MoSTe [R3m, No. 160], 2D slab, 1-layer-thick film by DFT (LDA) (remark: doubtful) -> ionization energy 6.16 eV
wurtzite ZnTe(10-10) surface, thickness t = 7.4 Å by HSE06@PBE -> ionization energy 5.66 eV; vs observed: ZnTe (F-43m): ionisation energy = 5.79 eV
tetradymite (Bi2Te2S) [R-3m, No. 166], 2D slab, 1-layer-thick film by HSEsol -> ionization energy 5.92 eV
ordered AlP0.5As0.5(11-20) surface [R3m, No. 160], thickness t = 9.9 Å by PBE+D3(BJ) -> ionization energy 5.60 eV